First-principles data

1. Ca12Bi7Ge12SbO48 [No. 148]: r2SCAN smallest principal value of the conduction-band effective mass tensor 1.26 m_e, largest principal value of the conduction-band effective mass tensor 1.36 m_e, vertical energy gap from the conduction band edge to the next band up 0.09 eV, minimum CB to CB+1 separation ΔE_min around the CBM 0.03 eV, abs(Ec↑ − Ec↓) 0.00 eV, hole effective mass in the lightest direction 2.48 m_e
2. Al4GeC4 [P63mc]: r2SCAN smallest principal value of the conduction-band effective mass tensor 0.28 m_e, largest principal value of the conduction-band effective mass tensor 0.40 m_e, vertical energy gap from the conduction band edge to the next band up 0.32 eV, minimum CB to CB+1 separation ΔE_min around the CBM 0.18 eV, abs(Ec↑ − Ec↓) 0.00 eV, hole effective mass in the lightest direction 1.41 m_e
3. Mg3Nb6O11 [No. 164]: r2SCAN smallest principal value of the conduction-band effective mass tensor 1.38 m_e, largest principal value of the conduction-band effective mass tensor 1.41 m_e, vertical energy gap from the conduction band edge to the next band up 1.25 eV, minimum CB to CB+1 separation ΔE_min around the CBM 1.14 eV, abs(Ec↑ − Ec↓) 0.00 eV, hole effective mass in the lightest direction 1.70 m_e
4. Cd2SnSiP4 [No. 82]: a calculation of effective masses (r2SCAN on HSE06's structure, without spin-orbit coupling) smallest principal value of the conduction-band effective mass tensor 0.15 m_e, largest principal value of the conduction-band effective mass tensor 0.22 m_e, conduction-band density of states effective mass 0.16 m_e, vertical energy gap from the conduction band edge to the next band up 0.29 eV, minimum CB to CB+1 separation ΔE_min around the CBM 0.23 eV, abs(Ec↑ − Ec↓) 0.00 eV
5. MgIn2Te4 [No. 82]: r2SCAN+rVV10 smallest principal value of the conduction-band effective mass tensor 0.19 m_e, largest principal value of the conduction-band effective mass tensor 0.28 m_e, vertical energy gap from the conduction band edge to the next band up 0.45 eV, minimum CB to CB+1 separation ΔE_min around the CBM 0.36 eV, abs(Ec↑ − Ec↓) 0.00 eV, hole effective mass in the lightest direction 0.72 m_e
6. Bi2Mg4O9 [P-3c1]: a calculation of effective masses (r2SCAN on HSE06's structure, without spin-orbit coupling) smallest principal value of the conduction-band effective mass tensor 0.35 m_e, largest principal value of the conduction-band effective mass tensor 0.36 m_e, conduction-band density of states effective mass 0.34 m_e, vertical energy gap from the conduction band edge to the next band up 0.92 eV, minimum CB to CB+1 separation ΔE_min around the CBM 0.68 eV, abs(Ec↑ − Ec↓) 0.00 eV
7. ilmenite-type MgGeO3 [R-3]: r2SCAN smallest principal value of the conduction-band effective mass tensor 0.35 m_e, largest principal value of the conduction-band effective mass tensor 0.40 m_e, vertical energy gap from the conduction band edge to the next band up 3.02 eV, minimum CB to CB+1 separation ΔE_min around the CBM 2.90 eV, abs(Ec↑ − Ec↓) 0.00 eV, hole effective mass in the lightest direction 2.96 m_e
8. SrMg2As2 [P-3m1]: r2SCAN smallest principal value of the conduction-band effective mass tensor 0.28 m_e, largest principal value of the conduction-band effective mass tensor 1.88 m_e, vertical energy gap from the conduction band edge to the next band up 2.21 eV, minimum CB to CB+1 separation ΔE_min around the CBM 1.34 eV, abs(Ec↑ − Ec↓) 0.00 eV, hole effective mass in the lightest direction 0.62 m_e
9. B3 BeSe: a calculation of effective masses (r2SCAN on HSE06's structure, without spin-orbit coupling) smallest principal value of the conduction-band effective mass tensor 0.35 m_e, largest principal value of the conduction-band effective mass tensor 0.35 m_e, conduction-band density of states effective mass 0.82 m_e, vertical energy gap from the conduction band edge to the next band up 1.56 eV, minimum CB to CB+1 separation ΔE_min around the CBM 1.55 eV, abs(Ec↑ − Ec↓) 0.00 eV
10. CdAlAsSe [No. 29]: r2SCAN smallest principal value of the conduction-band effective mass tensor 0.13 m_e, largest principal value of the conduction-band effective mass tensor 0.15 m_e, vertical energy gap from the conduction band edge to the next band up 0.66 eV, minimum CB to CB+1 separation ΔE_min around the CBM 0.57 eV, abs(Ec↑ − Ec↓) 0.00 eV, hole effective mass in the lightest direction 0.42 m_e
11. BaAgTeF [P4/nmm]: r2SCAN+rVV10 smallest principal value of the conduction-band effective mass tensor 0.30 m_e, largest principal value of the conduction-band effective mass tensor 0.39 m_e, vertical energy gap from the conduction band edge to the next band up 0.23 eV, minimum CB to CB+1 separation ΔE_min around the CBM 0.16 eV, abs(Ec↑ − Ec↓) 0.00 eV, hole effective mass in the lightest direction 0.47 m_e
12. MgCd2ZnTe4 [No. 82]: a calculation of effective masses (r2SCAN on HSE06's structure, without spin-orbit coupling) smallest principal value of the conduction-band effective mass tensor 0.14 m_e, largest principal value of the conduction-band effective mass tensor 0.14 m_e, conduction-band density of states effective mass 0.13 m_e, vertical energy gap from the conduction band edge to the next band up 1.28 eV, minimum CB to CB+1 separation ΔE_min around the CBM 1.19 eV, abs(Ec↑ − Ec↓) 0.00 eV
13. Sc2MoO6 [P321]: r2SCAN+U smallest principal value of the conduction-band effective mass tensor 1.52 m_e, largest principal value of the conduction-band effective mass tensor 2.56 m_e, vertical energy gap from the conduction band edge to the next band up 0.48 eV, minimum CB to CB+1 separation ΔE_min around the CBM 0.28 eV, abs(Ec↑ − Ec↓) 0.00 eV, hole effective mass in the lightest direction 3.57 m_e
14. ScGaO3 [C2/m]: r2SCAN smallest principal value of the conduction-band effective mass tensor 0.42 m_e, largest principal value of the conduction-band effective mass tensor 0.62 m_e, vertical energy gap from the conduction band edge to the next band up 0.55 eV, minimum CB to CB+1 separation ΔE_min around the CBM 0.47 eV, abs(Ec↑ − Ec↓) 0.00 eV, hole effective mass in the lightest direction 1.43 m_e
15. HfSe2 [No. 164]: a calculation of effective masses (r2SCAN on HSE06+D3's structure, without spin-orbit coupling) smallest principal value of the conduction-band effective mass tensor 0.36 m_e, largest principal value of the conduction-band effective mass tensor 1.35 m_e, conduction-band density of states effective mass 1.54 m_e, vertical energy gap from the conduction band edge to the next band up 3.04 eV, minimum CB to CB+1 separation ΔE_min around the CBM 2.81 eV, abs(Ec↑ − Ec↓) 0.00 eV